| Crystal | Space group | Method | Result |
|---|---|---|---|
| Rh3Zn | No. 44 | v2-sregTM | D(E) averaged from about 0.2 eV below to about 0.2 eV above EF 0.710 states/eV per atom; avg. Fermi velocity vF 4.139 10⁵ m/s |
| Ga3Pt4Sr2Ti | No. 115 | PBEsol+SOC | D(E) averaged from about 0.2 eV below to about 0.2 eV above EF 0.627 states/eV per atom |